DFT results

compound & case & functional & remark & encounter complex energy relative to the infinitely separated molecule and glass [eV] \\
\hline
P-doped silica glass (PSG, atomic P/Si = 1/8, Si32P4O74 supercell) & reaction Si-O + HCl → Si-Cl + H-O of one molecule with one Si-O bond, attack on the Si of an SiO4 unit at one 1.63 Å bond chosen for a low saddle point, leaving O shared by 2 Si with a bridging angle of 137° & r²SCAN+rVV10 & not checked against measurements; the glass is a bond-switching model & -0.43 \\
amorphous Si36N22C28H54 (SiCN:H, [H] = 39 at.%) & reaction Si-CH3 + H2O → Si-OH + CH4 of one molecule with one Si-CH3 bond, representative scissile bond of 1.87 Å, attacked Si center bearing 2 N and 2 C, departing C bearing 3 H and 1 Si, angled 110°, 111° and 113° from that bond & r²SCAN+rVV10 & not checked against measurements; the glass is a bond-switching model & -0.67 \\
amorphous-phase Si2N2O & reaction Si-O + HF → Si-F + H-O of one molecule with one Si-O bond, single typical site: bond length 1.64 Å, Si under attack with 1 O and 3 N neighbors, departing O with 2 Si neighbors and a bond angle of 122° & r²SCAN on r²SCAN+rVV10 geometries & not checked against measurements; a learned potential made the glass & 0.13 \\
amorphous SiOₓ with x = 1.75 (modelled as Si40O70) & reaction Si-O + NH3 → Si-NH2 + H-O of one molecule with one Si-O bond, at one 1.63 Å bond picked for a low product, with the attacked Si bonded to 4 O, and the leaving O to 2 Si at an angle of 139° to the bond & PBE0-D3(BJ) on r²SCAN+rVV10 geometries & not checked against measurements; the glass is a bond-switching model & -0.37 \\